{"compound": "fcc Cu(110) with a thin melt-quenched Cu₂O overlayer", "system": "layer of 39 atoms per nm², mean of 2 samples, 108 Å² surface cell", "method": "r²SCAN + Boltzmann transport", "remark": "this method missed its lab check; a learned potential made the layer", "diffuseness 1 - p of electron scattering (share of drift momentum lost, 0 if specular)": 0.632, "added resistivity times thickness per surface of a thick film (averaged over current directions) [μΩ cm nm]": 8.32, "added resistivity times thickness per surface of a thick film (current along [1-10]) [μΩ cm nm]": 7.92, "added resistivity times thickness per surface of a thick film (current along [001]) [μΩ cm nm]": 8.71}
{"compound": "CsCl-structured ScAl(110) with 1 H adatom/cell", "system": "128 Å² surface cell", "method": "r²SCAN + Boltzmann transport", "remark": "this method missed its lab check on pure metals; the bare face reconstructs in this cell", "diffuseness 1 - p of electron scattering (share of drift momentum lost, 0 if specular)": 0.137, "added resistivity times thickness per surface of a thick film (averaged over current directions) [μΩ cm nm]": 5.16, "added resistivity times thickness per surface of a thick film (current along [001]) [μΩ cm nm]": 3.99, "added resistivity times thickness per surface of a thick film (current along [1-10]) [μΩ cm nm]": 6.29, "diffuse-scattering cross-section per defect [Å²]": 12.2, "rise in resistivity times thickness over the clean surface's, scaled to one defect per nm² [μΩ cm nm]": 4.60}